First-principles data

Within rev-vdW-DF2, the band of the C-H stretch of CH bonded to two C and Ru (5 modes per cell) at the reacting site before the step O-Ru(C5H5)(CO)2* + H2O → O-Ru(OH)(CO)2* + CpH (earlier: RuCpEt(CO)2 binds at O-H and loses Et as C2H6) on OH-terminated α-cristobalite SiO₂(101) with 4.9 single Si-OH groups per nm² (lateral cell size 1.6 nm²) is found to have an average length of the stretching bonds of 1.089 Å.